First-principles data

sarcopside Fe3(PO4)2 (P21/c) was studied in r2SCAN+U, where its energy of formation equals -2.16 eV per atom.

Within an optimally tuned hybrid with spin-orbit coupling, the cadmium zinc sulfide Cd₃ZnS₄ (P-43m, no. 215) is found to have a calculated band gap of 2.83 eV.